Computed values

MACE-MPA-0 (machine-learned potential) run on ordered GeS0.2Se0.4Te0.4 (space group R-3m, #166), P = 3 GPa finished: average volume per atom = 22.7 A^3/atom